Computed values

Q: What does Stillinger-Weber (force field) give for CdZn3Se2STe (space group Cm)?
A: The lowest ω<sub>opt</sub>(Γ) (< 0 if imaginary) is 97.90 1/cm.